Calculated properties

An ordered monolayer of the phosphonic acid C18H39O3P (R-PO(OH)2 → RPO3* + H2, R = octadecyl) on bare Cu(111) was studied in r2SCAN+rVV10 on rev-vdW-DF2 geometries (remark: not checked against measurements; a small difference, which magnifies errors; at one density or more, includes a rearrangement of the surface), where its reaction energy per added molecule (on going from 4.55 to 5.21 per nm², negative if favourable) equals -0.5 eV.
Within optB88-vdW on rev-vdW-DF2 geometries, an ordered monolayer of the phosphonic acid C11H25O3P (R-PO(OH)2 → RPO3H* + ½ H2, R = undecyl) on bare (100) surface of TiN (remark: not checked against measurements; a small difference, which magnifies errors) is found to have a reaction energy per added molecule (on going from 3.20 to 3.74 per nm², negative if favourable) of -4.9 eV and a reaction energy per added molecule (on going from 3.74 to 4.48 per nm², negative if favourable) of -4.8 eV.
An ordered monolayer of the alkyne C8H6 (R-C≡CH → RCC* + ½ H2, R = phenyl) on clean W(110) was studied in rev-vdW-DF2 (remark: not checked against measurements; a small difference, which magnifies errors), where its reaction energy per added molecule (on going from 3.54 to 4.04 per nm², negative if favourable) equals -3.6 eV and its reaction energy per added molecule (on going from 4.04 to 4.72 per nm², negative if favourable) equals -3.5 eV.
Within rev-vdW-DF2//r2SCAN+rVV10, an inhibitor layer of acetylacetone (enol) (bound by Hacac + OH* → C5H7O2* + H2O) on amorphous Al2O3 with 7.2×10¹⁴ OH/cm² (1.11 nm² cell) (remark: r2SCAN+rVV10 missed its lab check on layers' densities and losses; one patch of a glass that a learned potential made; the slab has a lower form) is found to have a reaction energy per added molecule (from 0 to 0.9 per nm²) of -0.56 eV, a reaction energy per added molecule (from 0.9 to 1.8 per nm²) of -0.52 eV, a reaction energy per added molecule (from 1.8 to 2.7 per nm²) of 0.08 eV, a reaction energy per added molecule (from 2.7 to 3.6 per nm²) of 0.20 eV and a reaction energy per added molecule (from 3.6 to 4.5 per nm²) of 1.14 eV.
Within r2SCAN+rVV10, an inhibitor layer of acetylacetone (enol) (bound by Hacac → C5H7O2* + H*, opening a bond of the surface) on amorphous SiO2 with 4.1×10¹⁴ OH/cm² (1.45 nm² cell) (remark: this method missed its lab check on layers' densities and losses; one more molecule would fit; one patch of a glass that a learned potential made; the slab has a lower form; this layer may not form) is found to have a reaction energy per added molecule (from 0 to 0.7 per nm²) of -1.19 eV and a reaction energy per added molecule (from 0.7 to 1.4 per nm²) of -0.37 eV.
An inhibitor layer of (dimethylamino)trimethylsilane (bound by SiMe3(NMe2) + F* → C2H6N* + SiC3H9F) on amorphous HfO2 with 6.7 F per nm² (1.19 nm² cell) was studied in HSE06-D3(BJ)//r2SCAN+rVV10 (remark: r2SCAN+rVV10 missed its lab check on layers' densities and losses; another form might fill its gaps; one patch of a glass that a learned potential made; the slab has a lower form; this layer may not form), where its reaction energy per added molecule (from 1.7 to 2.5 per nm²) equals -0.09 eV and its reaction energy per added molecule (from 2.5 to 3.3 per nm²) equals 0.45 eV.
An inhibitor layer of isopropanol (bound by iPrOH → C3H7O* + ½ H2) on clean Mo(110) (1.54 nm² cell) was studied in RPBE//r2SCAN+rVV10 (remark: r2SCAN+rVV10 missed its lab check on layers' densities and losses; the full layer's count is a toss-up), where its reaction energy per added molecule (from 3.3 to 3.9 per nm²) equals -0.03 eV and its reaction energy per added molecule (from 3.9 to 4.6 per nm²) equals 1.39 eV.
Within optB88-vdW//r2SCAN+rVV10, an inhibitor layer of butylamine (bound by BuNH2 → C4H10N* + ½ H2) on bare Ru(0001) (1.57 nm² cell) (remark: r2SCAN+rVV10 missed its lab check on layers' densities and losses) is found to have a reaction energy per added molecule (from 0 to 0.6 per nm²) of -1.18 eV, a reaction energy per added molecule (from 0.6 to 1.3 per nm²) of -1.02 eV, a reaction energy per added molecule (from 1.3 to 1.9 per nm²) of -0.86 eV, a reaction energy per added molecule (from 1.9 to 2.5 per nm²) of -0.78 eV and a reaction energy per added molecule (from 2.5 to 3.2 per nm²) of -0.13 eV.